First-principles data

Q: What does r2SCAN meta-GGA give for a Ga atom (bonded to 4 O; 3.92 Å from the defect) at interstitial H (charge -1; as H on metal; nearest metals In at 1.9 Å, In at 2.1 Å, In at 2.8 Å, In at 2.8 Å and Zn at 2.9 Å) in amorphous InGaZnO4 of low density (4.75 g/cm³) (remark: not checked against measurements; a learned potential made the glass; the structure isn't a minimum in HSE06; usually not the lowest form at this charge; without the cell's charged background, about 0.2 eV higher per unit of positive charge; with the core hole its sign may differ)?
A: The Ga 1s binding energy shift in the initial-state approximation, relative to the Ga mean in the pristine film is -0.05 eV and the initial-state Ga 1s core-level shift (CLS) from the same atom's binding energy in the pristine structure is -0.42 eV.